Q: What does WC give for IrCuGa2 [P4/mmm]?
A: The density of states within about 0.2 eV of the Fermi energy is 0.370 states/eV per atom and the average Fermi velocity is 4.459 10⁵ m/s.